Task: estimate the WC result for Zr$_6$Ag$_3$Al$_2$In (Cmmm) (remark: doubtful: it includes the strain energy of another functional's geometry).
Answer: alloy formation enthalpy from the P4/mmm parent compounds Zr$_2$AgAl and Zr$_2$AgIn 8.21 meV per atom